DFT results

crystal & case & functional & remark & minimum Cl-Y distance between adsorbate Cl and surface Y [angstrom] & minimum Si-O distance between adsorbate Si and surface O [angstrom] & largest change in Si-Cl bond length on adsorption [angstrom] & largest change in Si-H bond length on adsorption [angstrom] \\
\hline
SiHCl3 adsorbate on bixbyite Y2O3(111) bearing 3.1 bridging F per nm² from fluorination & coverage 0.52 per nm², intact & r2SCAN+rVV10 & at best metastable, as a reacted form is lower in r2SCAN+rVV10 & 2.81 & 1.64 & 0.336 & -0.003 \\